Computed values

RuAl (ruthenium monoaluminide) (#221), substitutional Mo impurity at the Al site (Mo_{Al}), chemical potentials bounded by the elemental phases or spontaneous vacancy formation, competing compounds not considered by optB86b-vdW on r²SCAN geometries (remark: not checked against measurements) => defect formation energy of dissolved Mo, Ru-rich chemical potentials, bulk Mo reference -0.61 eV, defect formation energy of dissolved Mo, Al-rich chemical potentials, bulk Mo reference 0.65 eV
amorphous hydrogenated carbon (a-C:H) containing 36 at.% hydrogen (C96H54 model), one NO molecule, deepest energy well in a single cell, centered 2.25 Å from the closest atom of the undisturbed matrix, with a closest contact of 2.31 Å between O and H by r²SCAN on r²SCAN+rVV10 geometries (remark: not checked against measurements; the glass is a bond-switching model; the search can miss sites where the gas takes an electron or reacts) => dissolution energy (referenced to the free gas, negative if favorable) -0.06 eV
TiSi2 (titanium disilicide) (#70), interstitial Mg (Mg_{i}) by PBEsol on r²SCAN geometries (remark: not checked against measurements; a lower, disordered structure isn't counted; it pushes an atom of Si off its site) => solution energy of Mg relative to bulk Mg 4.03 eV
porous low-k organosilicate glass (SiCOH) with two methyl groups per three Si atoms (simulated as Si27C18O45H54), one N2 molecule, deepest energy well in a single cell, centered 2.96 Å from the closest atom of the undisturbed matrix, with a closest contact of 2.82 Å between N and H by r²SCAN+rVV10 (remark: not checked against measurements; the glass is a bond-switching model) => dissolution energy (referenced to the free gas, negative if favorable) -0.19 eV, ZPE correction to the solution energy 0.02 eV
a-SiO2 (normal density, bond-switching model), one He atom, deepest energy well in a single cell, centered 3.07 Å from the closest atom of the undisturbed matrix, with a closest contact of 3.08 Å between He and O by r²SCAN on r²SCAN+rVV10 geometries (remark: not checked against measurements; the glass is a bond-switching model) => dissolution energy (referenced to the free gas, negative if favorable) -0.01 eV
Si32P4O74 model of phosphosilicate glass with one phosphorus atom per eight silicon atoms, one CH4 molecule, deepest energy well in a single cell, centered 3.27 Å from the closest atom of the undisturbed matrix, with a closest contact of 2.67 Å between H and O by PBE0-D3(BJ) on r²SCAN+rVV10 geometries (remark: not checked against measurements; the glass is a bond-switching model) => dissolution energy (referenced to the free gas, negative if favorable) -0.36 eV
TiAl3 (I4/mmm), interstitial N, most stable site, N next to 4 Al and 2 Ti, N taken from N2 gas by r²SCAN+rVV10 on rescaled r²SCAN geometries (remark: not checked against measurements) => solution energy without ZPE correction -1.02 eV, energy of solution corrected for zero-point vibrations using r2SCAN frequencies -1.01 eV
interstitial Bi solute atom in hydrogenated amorphous silicon carbonitride SiCN:H (39% H), defect charge +1, EF at mid-gap, mean over cells (lowest-energy site in each) by PBEsol on r²SCAN geometries (remark: not checked against measurements; the glass is a bond-switching model; the glass settled further in some cells) => solution energy relative to bulk Bi 2.54 eV, solution energy referenced to the isolated Bi atom -0.36 eV
hydrogenated amorphous silicon nitride (SiN:H) with 20% H (modelled as Si44N62H26), one HF molecule, at one cell's lowest site, centred 2.1 Å from the nearest atom of the undisturbed glass, closest contact H to N 1.70 Å by PBE0-D3(BJ) on r²SCAN+rVV10 geometries (remark: not checked against measurements; the glass is a bond-switching model; for the intact gas, which may also react with the glass) => dissolution energy (referenced to the free gas, negative if favorable) -0.60 eV
Pt (platinum) (#225), B at a vacancy trap site, boron uptake from B2H6 with H2 evolution, at a site bordered by 5 Pt, counting the cost of creating the vacancy by RPBE on rescaled r²SCAN geometries (remark: not checked against measurements; run without spin, though r2SCAN would give the crystal moments) => solution energy without ZPE correction 0.11 eV, energy of solution corrected for zero-point vibrations using r2SCAN frequencies -0.21 eV
WSi2 (tungsten silicide) (#139), substitutional Na impurity at the Si site (Na_{Si}), chemical potentials bounded by the elemental phases or spontaneous vacancy formation, competing compounds not considered by optB86b-vdW on r²SCAN geometries (remark: not checked against measurements; may not be converged with the cell's size) => defect formation energy of dissolved Na, W-rich chemical potentials, bulk Na reference 2.68 eV, defect formation energy of dissolved Na, Si-rich chemical potentials, bulk Na reference 3.14 eV
Mo2C (Pbcn), Ru on Mo's site, rich limits set by the pure elements or spontaneous vacancies, ignoring other compounds by PBEsol on r²SCAN geometries (remark: not checked against measurements) => defect formation energy of dissolved Ru, Mo-rich chemical potentials, bulk Ru reference 0.89 eV, defect formation energy of dissolved Ru, C-rich chemical potentials, bulk Ru reference 0.58 eV
extra Bi atom in organosilicate glass (SiCOH) with one methyl group to each Si, q = 0, average of the lowest-energy sites of the cells by DFT (r2SCAN) (remark: not checked against measurements; the glass is a bond-switching model) => solution energy relative to bulk Bi 2.33 eV, solution energy referenced to the isolated Bi atom 0.05 eV
TaC (Fm-3m), interstitial B, most stable site, B next to 3 C and 1 Ta, B taken from B2H6 with release of H2 by r²SCAN+rVV10 on rescaled r²SCAN geometries (remark: not checked against measurements) => solution energy without ZPE correction 4.03 eV, energy of solution corrected for zero-point vibrations using r2SCAN frequencies 3.72 eV
ruthenium interstitial in amorphous Al3O3N, defect charge +2, EF at mid-gap, mean over cells (lowest-energy site in each) by DFT (r2SCAN) (remark: not checked against measurements; a learned potential made the glass) => solution energy relative to bulk Ru 3.95 eV, solution energy referenced to the isolated Ru atom -2.32 eV
WC (tungsten monocarbide) (#187), H bound to the C vacancy, H coordination: 6 W + 8 C, incl. E_f of the C vacancy, μ_H from H2(g), μ_C from elemental C by PBEsol on rescaled r²SCAN geometries (remark: not checked against measurements) => solution energy without ZPE correction 2.78 eV, energy of solution corrected for zero-point vibrations using r2SCAN frequencies 2.76 eV
tungsten interstitial in amorphous Ta75Si25, initial guess: largest voids, structure relaxed, mean across sites by RPBE on r²SCAN geometries (remark: not checked against measurements; a learned potential made the glass) => solution energy relative to bulk W 1.38 eV
aluminum interstitial in amorphous MgAl2O4, defect charge +1, EF at mid-gap, mean over cells (lowest-energy site in each) by r²SCAN+rVV10 on r²SCAN geometries (remark: not checked against measurements; a learned potential made the glass) => solution energy relative to bulk Al 0.64 eV, solution energy referenced to the isolated Al atom -3.10 eV
Si4O5N2 glass, one CO2 molecule, deepest energy well in a single cell, centered 2.87 Å from the closest atom of the undisturbed matrix, with a closest contact of 2.86 Å between C and O by r²SCAN on r²SCAN+rVV10 geometries (remark: not checked against measurements; a learned potential made the glass; for the intact gas, which may also react with the glass) => dissolution energy (referenced to the free gas, negative if favorable) -0.19 eV
TiN (titanium mononitride) (#225), S bound to the N vacancy, S coordinated by 6 Ti, vacancy formation energy included, S referenced to S2 gas and removed N to elemental N by RPBE on rescaled r²SCAN geometries (remark: not checked against measurements) => solution energy without ZPE correction 2.31 eV, energy of solution corrected for zero-point vibrations using r2SCAN frequencies 2.37 eV
niobium interstitial in amorphous Ta4N5, initial guess: largest voids, structure relaxed, mean across sites by DFT (r2SCAN) (remark: not checked against measurements; a learned potential made the glass) => solution energy relative to bulk Nb -0.29 eV
Ti5Si3 (P63/mcm), Cu on Si's site, rich limits set by the pure elements or spontaneous vacancies, ignoring other compounds by optB86b-vdW on r²SCAN geometries (remark: not checked against measurements) => defect formation energy of dissolved Cu, Ti-rich chemical potentials, bulk Cu reference 0.06 eV, defect formation energy of dissolved Cu, Si-rich chemical potentials, bulk Cu reference 2.13 eV
Ni3Al (trinickel aluminide) (#221), interstitial Cl (Cl_{i}), preferred site, Cl from HCl with H2 evolution by r²SCAN+rVV10 on rescaled r²SCAN geometries (remark: not checked against measurements; run without spin, though r2SCAN would give the crystal moments; the small cell strains the interstitial, raising its energy) => solution energy without ZPE correction 4.97 eV, energy of solution corrected for zero-point vibrations using r2SCAN frequencies 5.00 eV
Ru2Al3 (#139), interstitial F (F_{i}), energetically preferred site, F with 3 Al and 1 Ru neighbors, referenced to F2 gas by RPBE on rescaled r²SCAN geometries (remark: not checked against measurements) => solution energy without ZPE correction 0.11 eV, energy of solution corrected for zero-point vibrations using r2SCAN frequencies 0.13 eV
amorphous SiBCN containing 8 atomic percent hydrogen (modeled as Si28B24N54C8H10), one CO2 molecule, deepest energy well in a single cell, centered 2.62 Å from the closest atom of the undisturbed matrix, with a closest contact of 2.07 Å between O and H by rev-vdW-DF2 on r²SCAN+rVV10 geometries (remark: not checked against measurements; the glass is a bond-switching model; for the intact gas, which may also react with the glass) => dissolution energy (referenced to the free gas, negative if favorable) -0.19 eV
NiSi (nickel monosilicide) (#62), B bound to the Si vacancy, 6 Ni and 2 Si around B, counting Si vacancy formation relative to pure Si, B chemical potential set by its α-rhombohedral phase by RPBE on rescaled r²SCAN geometries (remark: not checked against measurements) => solution energy without ZPE correction 1.39 eV
TaN (tantalum mononitride) (#189), Cl bound to the Ta vacancy, lowest-energy Ta site, Cl coordinated by 1 Ta and 6 N, vacancy formation energy included, Cl from HCl with H2 released, Ta referenced to the pure element by r²SCAN+rVV10 on rescaled r²SCAN geometries (remark: not checked against measurements) => solution energy without ZPE correction 7.03 eV, energy of solution corrected for zero-point vibrations using r2SCAN frequencies 7.04 eV
Ga interstitial in carbon-doped oxide (SiCOH) with CH3:Si = 2:3, defect charge +2, EF at mid-gap, mean over cells (lowest-energy site in each) by DD-PBE0 on r²SCAN geometries (remark: not checked against measurements; the glass is a bond-switching model) => solution energy referenced to the isolated Ga atom 1.16 eV
Co (Fm-3m), interstitial O, ferromagnetic, most stable site, O next to 6 Co, O taken from H2O with release of H2 by r²SCAN on rescaled RPBE geometries (remark: the same calculation in RPBE missed its lab check on heats of solution; this functional tends to overestimate metals' moments) => solution energy without ZPE correction 2.19 eV, solution energy including RPBE zero-point energy 1.97 eV
RhSi (rhodium monosilicide) (#62), interstitial N (N_{i}), energetically preferred site, N with 3 Si and 1 Rh neighbors, referenced to N2 gas by r²SCAN+rVV10 on rescaled r²SCAN geometries (remark: not checked against measurements) => solution energy without ZPE correction 1.99 eV, energy of solution corrected for zero-point vibrations using r2SCAN frequencies 2.03 eV
Pd2Si (dipalladium silicide) (#189), N bound to the Pd vacancy, symmetry-distinct Pd site of lowest energy, N–Si coordination number 2, vacancy creation included, N2 gas and elemental Pd as reservoirs by r²SCAN+rVV10 on rescaled r²SCAN geometries (remark: not checked against measurements) => solution energy without ZPE correction 2.97 eV, energy of solution corrected for zero-point vibrations using r2SCAN frequencies 2.97 eV
copper interstitial in amorphous Ta75Si25, initial guess: largest voids, structure relaxed, mean across sites by DFT (r2SCAN) (remark: not checked against measurements; a learned potential made the glass) => solution energy relative to bulk Cu 0.76 eV